DFT results

DFT-HSE06 predicts that the Ca_Ga–In_Ga complex in GaN (charge 0, spin 1/2, about C1 symmetry, nucleus: Ga with 4 N at 1.93 to 1.96 Å, 1.96 Å from the atom with the most spin) (remark: the isotropic part lacks core polarization) has a smallest-magnitude principal value of the ⁶⁹Ga hyperfine tensor of -92.8 MHz, a middle principal value of A(⁶⁹Ga) by magnitude of -95.5 MHz and a largest-magnitude principal value of the ⁶⁹Ga hyperfine tensor of -97.7 MHz.

DFT-HSE06 predicts that Be on Ga's site next to Hf on Ga's site in β-Ga2O3 in C2/m (charge +1, spin 1/2, on the Ga site with 4 O at a mean 1.84 Å and the Ga site with 6 O at a mean 2.00 Å, about C1 symmetry, nucleus: Ga with 6 O at 1.91 to 2.11 Å, 2.11 Å from the atom with the most spin) (remark: the isotropic part lacks core polarization) has a smallest-magnitude principal value of the ⁶⁹Ga hyperfine tensor of -44.4 MHz, a middle principal value of A(⁶⁹Ga) by magnitude of -44.7 MHz and a largest-magnitude principal value of the ⁶⁹Ga hyperfine tensor of -46.9 MHz.